First-principles data

When triclinic Fe2V3Sb(PO4)6 (P1) is calculated with r2SCAN+U, the hole effective mass mh* at 11° from [010] is 24 mₑ.